With DFT (r2SCAN), we obtain for Cr2Rh3Ir4 (C2/m) a volume of 13.8 Å³ per atom.
With r2SCAN+U+rVV10, we obtain for monoclinic FeMg5Cl12 (C2/m, #12) a mean Bader charge (Mg) of 1.74 e, a mean Bader charge (Fe) of 1.36 e and a mean Bader charge (Cl) of -0.84 e.
With DFT (r2SCAN), we obtain for rhombohedral ZnIr3Y2 (R-3m, #166) a volume of 17.7 Å³ per atom.
With DFT (r2SCAN), we obtain for monoclinic Cs2PtC4N4Br2 (C2/c, #15) a volume of 24.4 Å³ per atom.
With DFT (r2SCAN), we obtain for rhombohedral IrCdF6 (R-3, #148) an other spins edge below the valence band top of 0.29 eV and an other spins edge above the conduction band bottom of 2.18 eV.
Calculations on orthorhombic Ga3Ni2Ba (Cmcm, #63) with DFT (r2SCAN) yield a mean interband ε2 from 800 to 2500 nm of 37.
Calculations on triclinic Zr2ON2 (P1, #1) with r2SCAN shifted to the HSE06 gap yield an onset of direct absorption at 1 per μm of 3.25 eV, a calculated onset above band gap of 0.49 eV, an onset of direct absorption at 10 per μm of 3.88 eV, a direct absorption at 589 nm of 0.00 per μm and an efficiency of an ideal solar cell 0.5 μm thick by direct absorption of 2.8 %.
Calculations on α-caesium tetraiodocadmate with r2SCAN+rVV10 shifted to the HSE06 gap yield a refractive index at 589 nm (at 31° from a) of 1.92, a refractive index at 589 nm (along b) of 1.93 and a refractive index at 589 nm (at 52° from c) of 1.93.